First-principles data

crystal & space group & case & method & ionization potential [eV] \\
\hline
Na$_{3}$Ag$_{2}$Cl$_{5}$(010) & Immm, orthorhombic & 8.3 Å film & r²SCAN & 5.52 \\
α-cadmium sulfate & - & (100) surface, 9.8 Å film & r²SCAN & 7.93 \\
NaInSe2 & R-3m & (11-20) surface, 4.0 Å film & vdW-DF & 5.66 \\
ordered Si$_{0.5}$Ge$_{0.5}$(001) & C2/c, monoclinic & 13.9 Å film, hydrogen-capped & r²SCAN & 4.87 \\
ZnCl2 & I-42d & (110) surface, 5.8 Å film & PBEsol & 7.31 \\
ordered In$_{0.5}$Ga$_{0.5}$As$_{0.5}$Sb$_{0.5}$(100) & Pmm2, orthorhombic & 10.9 Å film & PBE & 4.56 \\
Mg2SnBr6 & C2/m & sheet, 1 layer & HSE06@PBE & 6.81 \\
β-Ge3N4 & P63/m & (0001) surface, 4.6 Å film & PBEsol & 6.14 \\